Simulation summary

Compound  Space group  Method  Remark  K/μ  Speed of longitudinal sound waves [km s⁻¹]  Shear sound velocity [km s⁻¹]  Average acoustic velocity [km s⁻¹]  Debye temperature TD [K]  Minimal lattice thermal conductivity (k_min) [W m-1 K-1]
V4FeCuO12  C2, #5  r²SCAN+U  -  2.24  5.51  2.91  3.26  410  1.1
SnMnAg2S4  I-4, #82  r2SCAN  -  4.07  4.09  1.76  1.99  207  0.52
RuSnCaO6  P-31c, #163  r2SCAN  metallic, and in good metals electrons carry most of the heat  2.24  5.80  3.07  3.43  433  1.2
InY2As  Cmcm, #63  r²SCAN+rVV10  metallic, and in good metals electrons carry most of the heat  1.94  4.54  2.51  2.79  280  0.60
MnAg4Y3S8  C2/m, #12  r2SCAN  -  3.65  4.03  1.81  2.04  220  0.56
Al4CoLaSi2  P4/mmm, #123  r2SCAN  metallic, and in good metals electrons carry most of the heat  1.50  6.76  4.02  4.45  512  1.2
LiNH3I  Cmc21, #36  r²SCAN+rVV10  -  2.36  2.86  1.49  1.66  198  0.52
NiCo3Sb12  R-3, #148  r2SCAN  metallic, and in good metals electrons carry most of the heat  1.54  4.68  2.76  3.06  318  0.69
LaY5Se6  C2/m  r2SCAN  metallic, and in good metals electrons carry most of the heat  2.37  4.64  2.41  2.70  276  0.62
GaPd2Ti2Sb  I-42d, #122  r2SCAN  -  2.58  5.21  2.63  2.95  332  0.83
Zn5Ag4Pd  P4/mmm, #123  r2SCAN  metallic, and in good metals electrons carry most of the heat  4.68  3.95  1.61  1.83  220  0.65
C23H18Ag2N12  P1  r²SCAN+rVV10  -  3.51  3.26  1.48  1.67  220  0.68